First-principles data

CdTe, In on the Cd site (InCd), in the q = +1 charge state; r2SCAN meta-GGA; average net Bader charge of 4 tellurium atoms at a distance of 2.8 Å from the defect centre -0.59 e; average net Bader charge of 11 cadmium atoms at a distance of 4.7 Å from the defect centre 0.60 e